| Compound | Symmetry | System | Theory | Cleavage energy [J m⁻²] |
|---|---|---|---|---|
| monoclinic W2Se3S | No. 8 | 2D sheet, 2 layers thick | PBE+D3(BJ) | 0.6 |
| 14H-CdI2 | P3m1 | sheet, 2 layers | PBE+D3(BJ) | 0.2 |
| monoclinic SnGeBi4Te8 | No. 8 | 2D sheet, 2 layers thick | PBE+D3(BJ) | 0.5 |
| monoclinic indium gallium sulfide (In3GaS4) | No. 8 | 2D sheet, layer count 1 | PBE+D3(BJ) | 0.3 |
| monoclinic titanium tin selenide (TiSn2Se6) | No. 12 | 2D sheet, layer count 1 | PBE+D3(BJ) | 0.4 |
| CrI2 | Cmc21 | sheet, 2 layers | PBE+D3(BJ) | 0.3 |
| monoclinic hafnium titanium sulfide (Hf3TiS8) | No. 10 | 2D sheet, 2 layers thick | PET-OMat-S+D3(BJ) (machine-learned potential) | 0.4 |
| monoclinic In2SeS | No. 8 | 2D sheet, 3 layers thick | PBE+D3(BJ) | 0.5 |